Relaxed structures from a DFT study of interstitial H near the interface of amorphous Al2O3 on amorphous Si3N4

They can include metastable forms and reference structures, such as a clean host or a free molecule. Learned potentials proposed many of the starting structures, and made any amorphous part.

A periodic cell (Al104HN144O156Si108, charge -1), relaxed in HSE06:
513
Lattice="11 11 0 -11 11 0 0 0 22.616" pbc="T T T"
O -7.093 7.633 0.116
Si 0.859 17.181 0.147
O 0.113 4.738 0.246
Si 0.827 6.221 0.17
Si -5.193 12.049 0.181
Si 5.856 12.161 0.223
N -4.567 13.652 0.185
N 6.557 13.731 0.201
O 0.156 15.69 0.213
N 4.498 4.888 0.29
N -0.261 1.937 0.414
N 0.076 10.242 0.45
N -0.132 12.959 0.373
N 4.545 16.02 0.446
N 0.107 21.245 0.439
O -0.068 7.545 0.524
O -0.001 18.518 0.497
Si -0.967 8.919 0.73
Al 1.983 9.875 0.736
Si -0.868 19.89 0.707
N 2.301 3.203 0.775
Al -9.018 9.88 0.767
N 2.383 14.226 0.774
Si -5.052 15.173 0.757
Si 5.986 15.255 0.785
Al -2.182 2.398 0.962
Al -1.814 13.628 1.005
N -4.482 8.065 1.079
O 8.629 11.589 1.099
Si -7.82 12.705 1.065
Si 3.204 12.717 1.075
N 2.166 6.039 1.193
O -2.34 11.968 1.201
N 2.135 17.016 1.231
Si 3.125 4.618 1.28
N 1.99 11.592 1.304
Si 3.29 7.312 1.415
N 6.906 9.142 1.383
N -9.038 11.602 1.363
Si 3.158 15.641 1.356
Si 0.293 0.658 1.513
Si 0.334 11.652 1.502
N -2.259 17.114 1.644
Si 3.176 18.315 1.564
N -2.25 6.004 1.711
N -4.914 11.218 1.668
N 6.117 11.603 1.805
N 2.466 8.677 2.02
Si 7.535 10.71 1.978
N -8.662 8.687 2.114
N -1.689 9.025 2.241
Si -3.487 11.864 2.342
N -4.551 15.662 2.326
N -1.511 20.03 2.254
N -4.603 4.658 2.405
N 4.685 7.002 2.394
Si 5.842 8.36 2.517
N -6.882 12.812 2.518
Si -2.498 7.486 2.599
Si -5.275 8.128 2.565
N 4.038 12.83 2.569
Si -2.37 18.547 2.626
N -2.187 3.157 2.697
Si -2.887 4.732 2.699
N -6.544 6.917 2.666
N -1.961 14.35 2.722
Si -2.839 15.822 2.667
H -3.967 13.139 2.846
N 3.699 4.452 2.952
Si -6.095 11.269 3.016
Si 4.942 11.401 3.03
N -6.203 9.496 3.089
N 4.808 9.606 3.094
N -0.082 11.296 3.116
N 3.618 15.416 3.052
N -0.069 0.329 3.151
Si 5.106 5.452 3.155
Si 5.032 16.373 3.272
N 7.073 7.51 3.362
N -3.985 7.468 3.476
Si -7.845 9.253 3.495
Si 3.165 9.309 3.451
Si 9.708 10.15 3.593
Si -1.375 10.162 3.551
N 8.101 10.795 3.637
N -2.837 11.036 3.716
Si -7.585 13.893 3.687
Si 3.335 13.871 3.745
N 1.721 2.493 3.949
N -8.113 10.937 3.912
N 2.794 10.944 3.909
N -1.55 7.208 3.986
Si -9.637 11.826 4.035
N 1.643 13.488 3.987
N -1.51 18.26 4.04
N 0.353 4.905 4.091
Si 1.29 11.82 4.067
N 0.373 15.963 4.176
Si -2.136 3.106 4.45
N -2.569 4.96 4.478
N -5.365 11.672 4.525
Si -2.12 14.206 4.478
N -2.592 16.045 4.461
Si -0.851 5.825 4.632
N 5.617 11.703 4.557
Si -0.84 16.876 4.695
Si -3.785 17.462 4.72
Si -3.778 6.389 4.78
N -5.314 16.649 4.785
Si 0.723 3.558 4.948
N -5.294 5.557 4.86
Si 7.227 11.445 4.978
Si 0.705 14.585 4.998
N 2.754 8.796 5.111
N -1.021 9.514 5.133
Si -3.767 11.502 5.071
N -8.258 8.798 5.152
N -0.958 20.528 5.165
N 7.685 13.191 5.306
N -3.344 13.299 5.303
N -6.95 13.781 5.328
N 4.002 13.752 5.366
N -0.752 2.789 5.491
Si -1.666 7.956 5.52
N -0.776 13.838 5.534
Si -8.268 10.495 5.606
Si 2.688 10.491 5.595
Si -1.677 19.008 5.597
N -9.817 11.248 5.672
N 1.129 11.233 5.693
Si -6.095 12.377 5.87
Si 4.884 12.363 5.906
N -3.375 18.493 6.003
N -0.698 6.704 6.146
N -3.33 7.433 6.056
N -0.748 17.721 6.219
N 7.221 10.318 6.345
Si -0.167 10.411 6.344
Si 5.193 5.54 6.414
N -3.789 10.306 6.368
Si -0.104 21.431 6.354
N 1.511 3.716 6.486
Si 2.954 7.835 6.475
N 1.496 14.716 6.533
Si 5.19 16.5 6.467
Si 2.95 18.822 6.502
N -7.167 11.281 6.62
N 3.795 11.264 6.625
Si 3.181 3.434 6.671
N -6.38 7.215 6.735
N 4.629 7.243 6.72
Si 3.16 14.419 6.709
Si -3.83 13.95 6.83
Si 7.171 13.89 6.822
N 3.782 4.955 7.033
N -1.284 11.521 7.043
Si -3.79 8.657 7.104
Si 7.184 8.684 7.094
N 9.759 11.51 7.059
N 3.773 15.933 7.08
Si -0.958 2.175 7.165
N 1.853 6.732 7.221
N -4.934 12.64 7.162
N 6.04 12.623 7.189
Si -0.977 13.182 7.19
N -4.725 15.414 7.281
N 6.267 15.353 7.294
N 1.843 17.724 7.25
Si 0.169 6.51 7.536
Si 8.381 10.7 7.544
N 0.433 9.428 7.611
Si -2.64 10.698 7.575
Si 0.163 17.509 7.578
N 0.461 20.429 7.62
N -2.226 9.019 7.726
N 8.799 9.001 7.661
N -2.38 2.867 7.825
N 3.182 8.977 7.837
N -2.387 13.896 7.844
N -7.801 8.976 7.851
Si 0.884 3.926 8.105
N -7.493 13.53 8.114
N 3.487 13.511 8.141
Si 2.937 5.836 8.231
Si -6.438 7.989 8.248
Si 4.554 8.002 8.242
Si -7.462 11.838 8.214
Si 3.519 11.818 8.224
Si 0.87 14.924 8.15
Si 2.927 16.826 8.261
N -0.305 5.072 8.428
N 0.263 2.386 8.462
N 0.241 13.382 8.491
N -0.313 16.077 8.473
N -4.814 8.422 8.561
N 6.182 8.434 8.562
Si -0.834 8.859 8.626
Si 1.815 9.646 8.622
Si -9.163 9.654 8.633
Si -0.826 19.865 8.612
N -8.945 11.324 8.81
N 2.035 11.314 8.823
Si -4.737 12.122 8.817
Si 6.26 12.097 8.825
N -0.315 7.359 8.945
N 7.616 11.035 9.046
Si -4.973 15.085 9.044
N -0.317 18.372 8.976
N 2.145 4.598 9.054
N -3.384 11.072 9.073
Si 6.032 15.04 9.054
N 2.138 15.59 9.095
N 3.823 6.881 9.384
N -6.225 11.48 9.367
N 4.766 11.465 9.375
N 3.823 17.874 9.397
Si -2.713 3.231 9.482
Si -2.726 14.249 9.499
Si 3.257 3.432 9.582
N -3.5 4.793 9.583
N 6.701 13.529 9.583
N -4.32 13.565 9.564
Si 3.256 14.418 9.603
N -3.506 15.816 9.609
Si 1.188 1.538 9.669
Si 1.181 12.532 9.685
Si -0.412 6.023 9.923
N -1.072 9.785 9.988
N -6.347 15.317 10.007
N 4.661 15.296 10.016
Si -0.421 17.039 9.956
N -1.081 20.791 9.968
Si -4.801 8.435 10.291
Si 6.191 8.442 10.299
N 1.605 9.143 10.258
N 1.612 20.152 10.264
Si -2.608 10.324 10.44
Si 8.388 10.324 10.433
N 2.336 2.453 10.62
N 2.334 13.438 10.637
Al -7.925 8.124 10.698
Al 3.068 8.117 10.691
N -1.647 3.064 10.814
O -4.695 6.745 10.832
N -6.291 9.103 10.838
N 4.699 9.1 10.846
N -1.671 14.068 10.838
Si -3.327 5.739 10.885
O -1.783 6.195 10.886
O 6.296 6.756 10.852
Si -6.409 10.848 10.938
Si 4.581 10.844 10.947
Si -3.333 16.752 10.921
O -1.789 17.208 10.922
Si 0.304 21.047 10.949
N 0.277 0.832 10.961
Al 4.566 5.813 11.042
O 0.712 5.909 11.05
Si 0.312 10.05 10.961
N 0.272 11.837 10.98
Al 4.565 16.811 11.031
O 0.708 16.918 11.073
N -3.515 9.041 11.192
N 7.474 9.052 11.205
Si -1.153 1.594 11.558
Si -1.161 12.597 11.575
N -2.333 11.417 11.685
N 8.659 11.427 11.669
O 3.431 6.904 11.943
O -7.74 11.114 11.9
O 3.258 11.104 11.933
O 3.431 17.906 11.941
N -5.313 11.429 12.118
N 5.678 11.429 12.123
Al -8.338 12.759 12.299
Al 2.659 12.76 12.315
Al -1.766 3.991 12.418
O -3.323 4.969 12.41
O 0.021 9.597 12.438
Al -1.772 14.995 12.444
O -0.015 20.584 12.418
O -3.323 15.992 12.457
O 4.969 5.183 12.806
Al 0.944 5.803 12.752
O 4.968 16.191 12.788
Al 0.944 16.804 12.77
Al -3.639 11.31 12.894
Al 7.356 11.304 12.885
Al -3.675 8.459 12.967
Al 7.301 8.471 12.985
O -7.002 13.773 13.074
O 4 13.772 13.07
O -1.171 2.315 13.168
O -0.421 4.697 13.239
O -1.191 13.321 13.188
O 2 4.45 13.334
O 2.001 15.453 13.345
O -0.424 15.699 13.263
Al -6.224 10.225 13.395
Al 4.744 10.243 13.397
Al -5.654 12.749 13.428
Al 5.353 12.758 13.434
Al -6.68 7.243 13.461
O -4.818 7.241 13.462
O 6.166 7.248 13.482
Al 4.303 7.256 13.472
O 1.441 1.699 13.695
O 1.129 7.191 13.704
Al -1.051 9.733 13.714
O 1.439 12.713 13.711
O 1.115 18.194 13.717
Al -1.067 20.729 13.709
Al -4.484 5.488 13.787
O -2.097 8.272 13.783
Al -4.505 16.502 13.831
O -2.124 19.274 13.808
Al 0.649 3.36 13.895
Al 3.687 4.41 13.936
O -7.046 8.851 13.902
O 3.931 8.863 13.906
O -4.361 9.845 13.877
O 6.616 9.856 13.9
O -3.919 12.78 13.922
O 7.087 12.773 13.912
Al 0.655 14.375 13.929
Al 3.698 15.413 13.933
O -2.245 10.915 14.259
O 8.74 10.906 14.25
O -6.537 11.581 14.459
O 4.483 11.59 14.483
O 3.819 6.175 14.78
Al -2.191 12.717 14.848
Al 8.807 12.698 14.832
O 3.809 17.172 14.765
O 0.286 9.867 14.893
O 0.272 20.871 14.878
O -3.08 5.943 14.989
Al 0.889 8.197 15.02
Al 0.866 19.206 15.023
Al -9.996 11.538 15.052
Al 1.005 11.539 15.05
O 5.978 15.265 15.089
O -3.134 16.98 15.095
O -5.031 15.292 15.155
Al -2.155 7.397 15.371
Al -2.188 18.435 15.41
O -2.231 3.4 15.454
Al -3.502 10.262 15.548
O -2.239 14.43 15.495
Al 7.463 10.276 15.568
O 3.407 14.686 15.634
O -0.499 1.252 15.71
O 0.587 3.537 15.663
O 3.401 3.693 15.652
O -0.484 12.277 15.705
O 0.577 14.582 15.698
O -0.456 7.4 15.959
O -0.483 18.402 15.966
Al -3.499 4.561 16.13
O -8.659 11.131 16.111
O 2.341 11.132 16.107
Al 3.101 6.766 16.243
O 2.207 8.288 16.194
Al -6.728 11.264 16.186
Al 4.26 11.27 16.206
Al -3.523 15.577 16.195
Al 3.086 17.785 16.218
O 2.18 19.301 16.185
O -2.87 8.755 16.294
O 8.099 8.782 16.336
O -4.949 10.736 16.369
O -2.813 11.875 16.44
O 8.16 11.871 16.428
O 6.026 10.694 16.459
Al -6.041 14.472 16.504
Al 4.988 14.477 16.48
Al -0.908 3.552 16.613
O 1.754 5.685 16.581
O 1.747 16.701 16.596
Al 1.981 3.936 16.68
Al -0.914 14.572 16.655
Al 2.015 14.954 16.69
O -6.123 12.772 16.874
O 4.89 12.775 16.87
Al 0.164 6.28 17.191
Al 0.16 17.295 17.188
O -1.183 5.16 17.253
Al -8.645 9.72 17.271
Al 2.327 9.724 17.269
Al -4.388 12.296 17.278
Al 6.619 12.345 17.301
O 6.808 14.231 17.337
O -1.218 16.183 17.348
O -4.155 5.708 17.376
Al -1.071 11.817 17.35
Al 9.91 11.807 17.362
O -4.182 14.194 17.35
O -6.856 6.9 17.589
O -6.983 10.111 17.564
O 3.974 10.126 17.598
O -4.213 16.675 17.569
O 4.146 6.828 17.654
O -1.406 2.494 17.952
Al -5.113 7.017 18.013
O -1.394 10.183 17.998
O -1.398 13.491 17.973
O 4.511 15.173 18.028
O 9.567 10.186 18.06
O -6.456 15.163 18.091
Al 5.84 6.972 18.243
O -4.617 8.653 18.208
Al -2.764 8.953 18.184
Al 8.201 8.96 18.227
O 1.484 3.429 18.297
O 6.356 8.609 18.302
O 1.517 14.429 18.299
O 0.477 0.807 18.353
O 0.501 11.811 18.356
O 1.335 9.269 18.606
Al 5.422 10.113 18.623
O 1.378 20.278 18.625
Al -5.594 10.086 18.68
Al -4.687 15.323 18.746
Al 6.259 15.51 18.74
O 0.845 6.442 18.802
O -2.014 7.434 18.816
O -4.333 11.406 18.842
O 6.708 11.4 18.838
O 0.752 17.448 18.818
O -2.045 18.441 18.818
Al 3.637 6.231 19.291
Al -0.037 10.284 19.258
Al 3.825 17.23 19.296
Al -0.011 21.29 19.288
Al 1.45 1.936 19.41
Al 1.504 12.921 19.4
Al -1.792 16.762 19.375
Al -1.835 3.201 19.48
Al -1.868 5.814 19.479
O -5.436 6.099 19.499
Al -1.804 14.151 19.53
O -3.11 4.515 19.587
Al -7 14.377 19.645
Al 4.02 14.389 19.597
O -3.08 15.466 19.599
O -7.769 12.81 19.704
O 3.29 12.794 19.673
O -0.687 4.517 19.756
O 5.345 6.17 19.843
O -0.644 15.449 19.791
Al 1.076 4.835 19.924
Al 1.252 7.83 19.869
Al 1.134 15.829 19.894
O 2.983 15.834 19.93
Al 1.292 18.807 19.869
O 2.925 4.801 19.976
O 3.067 7.726 20
O -2.953 9.479 19.955
O 3.107 18.659 20.022
O 7.99 9.455 20.082
O -6.572 10.173 20.145
O 5.687 14.463 20.147
O 4.526 10.166 20.16
O -5.31 14.424 20.177
Al -3.106 11.266 20.295
Al 7.896 11.315 20.293
O 8.105 13.12 20.35
O -0.162 8.797 20.407
O -1.194 11.28 20.435
O 9.77 11.262 20.449
O -2.885 13.079 20.394
O -0.136 19.778 20.392
Al -1.837 8.24 20.613
Al -1.791 19.191 20.59
O -9.641 11.549 20.691
O 1.429 11.553 20.702
O 1.015 3.17 20.91
Al -7.744 11.321 20.944
O 1.139 14.169 20.882
Al 3.338 11.355 20.953
O -1.955 6.51 21.146
O -1.935 17.461 21.076
O 1.097 6.343 21.176
Al -6.956 8.683 21.187
Al 4.089 8.71 21.17
Al 7.174 14.441 21.199
O 1.139 17.309 21.163
O -5.206 8.174 21.292
Al -3.823 14.355 21.256
O 5.899 8.103 21.482
Al -0.097 0.526 21.702
Al -0.04 11.514 21.68
O -8.245 9.733 21.846
O -4.238 10.999 21.786
O 6.769 11.086 21.795
Al 5.294 6.345 21.855
O 2.847 9.765 21.866
Al 7.056 9.255 22.168
O -4.211 16.259 22.202
O -2.236 3.757 22.279
O -4.17 5.333 22.303
O -2.23 8.89 22.276
Al -4.098 9.193 22.33
O -2.258 14.796 22.334
O -2.136 19.781 22.275
N -6.851 12.102 22.397
N 4.21 12.172 22.409
O 3.896 7.464 22.494
Si 0.928 14.266 22.524
Al -2.397 16.56 22.513
Si 0.795 3.262 22.57
Al -2.348 5.508 22.568
Al -5.444 6.8 22.602
